Compound; Symmetry; System; Theory; Result
Nb2V10Au3Hg; No. 47; -; r²SCAN; "density 9.93 g/cm³; energy above competing phases 57 meV/atom; cohesive energy 4.44 eV/atom; states at Fermi level 0.90 per eV per atom"
AgHg6AlTe8; No. 111; (110) surface; r2SCAN+rVV10; surface energy 0.30 J/m²
Ba4TiTa3O12; P4/mmm; -; PBEsol; energy of formation -3.08 eV per atom
Gd2Hf2O7; Fd-3m; -; r²SCAN; "density 8.91 g/cm³; energy above competing phases -2 meV/atom; cohesive energy 7.51 eV/atom"